r2SCAN ΔSCF run on hexagonal lanthanum(III) oxide (P3̄m1, #164), Hf–Hf complex (Hf(La)–Hf(La)), charge +2, on the O site with 4 La at 2.37 to 2.45 Å, atom: Hf with 6 O at 2.07 to 2.22 Å, part of the defect (remark: such values missed their lab check, which had only other elements; the frozen core may make Hf's shifts 10 to 20% too large) finished: ΔEB(Hf 4f) relative to Hf_La (q = +1) = 0.09 eV, Hf 4f BE shift due to initial-state effects, relative to the Hf-on-La defect at q = +1 = 0.07 eV, final-state screening term in ΔEB(Hf 4f) relative to Hf_La(q = +1) = 0.02 eV